a regular Al-O bond near the interface of amorphous HfO2 on amorphous Al2O3, 0.3 Å into the amorphous Al2O3 from interface 2, total charge 0, reaction: among the atoms of Al-O + H2, a step that breaks H-H and forms Hf-H, Hf-H and O-H
functional: HISS
remark: one path at one site in one model; not checked against measurements
reaction energy (final less initial state): 0.82 eV

a Ga dangling bond (backed by three N) near the interface of SiO2 on the polar faces of Al0.25Ga0.75N, 0.6 Å into the Al0.25Ga0.75N from interface 1, the metal face, (0001), of Al0.25Ga0.75N against SiO2, total charge 0, reaction: Ga• + HCl → Ga-Cl + H
functional: RPBE
remark: one path at one site in one model; the released atom ends up bonded, not free; an end point may not be fully relaxed; may include a change elsewhere in the stack; the path dips below its start; not checked against measurements
reaction energy (final less initial state): -0.25 eV

regular Ge-O bond near the interface of GeO2 on Ge(001), 1.4 Å into the amorphous GeO2 from interface 1, total charge 0, reaction: Ge-O + HF → Ge-F + H-O
functional: DFT (r2SCAN)
remark: one path at one site in one model; may include a change elsewhere in the stack; the bonds that change differ from those named; the reactants have a lower arrangement; not checked against measurements
reaction energy (final less initial state): -0.10 eV

threefold-coordinated C atom with one dangling bond and three Si neighbours, near the interface between SiO$_{2}$ and the polar (0001) and (000-1) faces of 4H-SiC (model no. 4), 0.8 Å into the 4H-SiC from interface 2, the C face, (000-1), of 4H-SiC against SiO2, total charge 0, reaction: C• + H2 → C-H + H
functional: LC-ωPBE
remark: one path at one site in one model; the reactants have a lower arrangement; the products have a lower arrangement; the same calculation in HSE06 missed its lab check
reaction energy (final less initial state): -0.40 eV